r2SCAN+rVV10 predicts that Li2IrPt (#187) (wavelength: 633, thickness: 10) has a color coordinate a* of -1, a color coordinate b* of -6, a CIELAB chroma of 6, a solar absorptance of a flat surface of 39 %, a VLT of a 10 nm film of 30 % and a width of the photon-energy range with indefinite permittivity of 1.37 eV.
PBE gives BaPtIn2 (#63) (wavelength: 633, thickness: 10) a color coordinate a* of -1, a color coordinate b* of 3, a CIELAB chroma of 3, a solar absorptance of a flat surface of 41 %, a VLT of a 10 nm film of 26 % and a width of the photon-energy range with indefinite permittivity of 0.00 eV.
PBEsol predicts that NaPtB (#187) (wavelength: 633, thickness: 10) has a color coordinate a* of 10, a color coordinate b* of -24, a CIELAB chroma of 26, a solar absorptance of a flat surface of 36 %, a light transmittance τv of a layer of thickness 10 nm under daylight illumination of 55 % and a width of the photon-energy range with indefinite permittivity of 0.42 eV.